CdMg₂Zn₂O₅ in C2 by r2SCAN → strong-absorption onset (α = 10 μm⁻¹) 3.257 eV, optical reflectivity at a wavelength of 589 nm 12.58 %, optical constant n at 589 nm 2.069, k (589 nm) 0.220, optical constant n at 193 nm 1.991, k (193 nm) 0.438
Zn4Sb3PI4 in Cm by PBE0 → strong-absorption onset (α = 10 μm⁻¹) 3.113 eV, optical reflectivity at a wavelength of 589 nm 24.10 %, optical constant n at 589 nm 2.925, k (589 nm) 0.107, optical constant n at 193 nm 2.003, k (193 nm) 2.098
Si₂AsNO in P2₁ by HSE06 → strong-absorption onset (α = 10 μm⁻¹) 3.885 eV, optical reflectivity at a wavelength of 589 nm 16.83 %, optical constant n at 589 nm 2.391, k (589 nm) 0.000, optical constant n at 193 nm 2.252, k (193 nm) 1.410
BaN₃Cl in P2₁/m by mBEEF → strong-absorption onset (α = 10 μm⁻¹) 5.020 eV, optical reflectivity at a wavelength of 589 nm 9.556 %, optical constant n at 589 nm 1.895, k (589 nm) 0.000, optical constant n at 193 nm 0.788, k (193 nm) 1.163
TlCuTiSe₃ in P2₁/m by PBEsol → strong-absorption onset (α = 10 μm⁻¹) 1.179 eV, optical reflectivity at a wavelength of 589 nm 43.86 %, optical constant n at 589 nm 3.842, k (589 nm) 1.982, optical constant n at 193 nm 1.438, k (193 nm) 1.909
Mg₂Cd₃SSe₄ in Cm by M06-SX → strong-absorption onset (α = 10 μm⁻¹) 3.535 eV, optical reflectivity at a wavelength of 589 nm 17.33 %, optical constant n at 589 nm 2.426, k (589 nm) 0.006, optical constant n at 193 nm 2.427, k (193 nm) 1.657
RbTl2NbSe4 in I-42m by HLE16 → strong-absorption onset (α = 10 μm⁻¹) 2.307 eV, optical reflectivity at a wavelength of 589 nm 26.37 %, optical constant n at 589 nm 3.111, k (589 nm) 0.019, optical constant n at 193 nm 1.308, k (193 nm) 1.353
SnSbSe₃ in R-3 by r2SCAN0 (remark: doubtful: the run may have ended in a false, metastable or unconverged electronic or spin state) → strong-absorption onset (α = 10 μm⁻¹) 1.486 eV, optical reflectivity at a wavelength of 589 nm 39.87 %, optical constant n at 589 nm 4.107, k (589 nm) 1.114, optical constant n at 193 nm 1.470, k (193 nm) 1.884
MgBeGe2P4 in C2 by r2SCAN → strong-absorption onset (α = 10 μm⁻¹) 2.459 eV, optical reflectivity at a wavelength of 589 nm 32.65 %, optical constant n at 589 nm 3.658, k (589 nm) 0.160, optical constant n at 193 nm 1.790, k (193 nm) 2.729
Cs₃KTe₂Cl₈I₄ in P-4m2 by TASK → strong-absorption onset (α = 10 μm⁻¹) 2.713 eV, optical reflectivity at a wavelength of 589 nm 14.95 %, optical constant n at 589 nm 2.260, k (589 nm) 0.000, optical constant n at 193 nm 1.789, k (193 nm) 1.329
Sr₂Sb₂O₂Se₃ in C2/m by PBEsol → strong-absorption onset (α = 10 μm⁻¹) 1.461 eV, optical reflectivity at a wavelength of 589 nm 45.21 %, optical constant n at 589 nm 4.024, k (589 nm) 2.033, optical constant n at 193 nm 1.857, k (193 nm) 1.548
SnSO in P213 by M05-2X → strong-absorption onset (α = 10 μm⁻¹) 4.021 eV, optical reflectivity at a wavelength of 589 nm 17.83 %, optical constant n at 589 nm 2.462, optical constant n at 193 nm 3.424, k (193 nm) 0.909